Simulation summary

Crystal; System; Method; Remark; Transition level above valence band of amorphous InGaZnO4 (-1/-2) [eV]
near-interface Zn_Si in an a-SiO2/a-InGaZnO4 stack; distance to interface 2 = 2.1 Å, in a-SiO2, O coordination number 4; r²SCAN; "one site in one model; a metastable level in HSE06; includes a wider rearrangement of the stack; not converged with the cell's size; the same calculation in HSE06 missed its lab check"; 1.07